[HSE] corundum (alumina), substitutional carbon on the aluminum site next to substitutional magnesium on the aluminum site (remark: C_Al–Mg_Al(-6) can rearrange into a lower defect; C_Al–Mg_Al(-6) has rearranged away from the named sites; the host may rearrange around C_Al–Mg_Al(-6); some electrons of C_Al–Mg_Al(-6) may be the host's own; C_Al–Mg_Al(-6) may not be converged; the host may rearrange around C_Al(-3)): E_bind for C_Al⁻³ + Mg_Al⁻¹ + 2 e⁻ ⇌ (C_Al–Mg_Al)⁻⁶ (positive if bound) = -0.23 eV
[HSE] sinoite (disilicon dinitride oxide), substitutional carbon on the nitrogen site next to substitutional phosphorus on the silicon site (remark: some electrons of P_Si(-3) may be the host's own): E_bind for Fermi energy at the conduction band edge (positive if bound) = -1.44 eV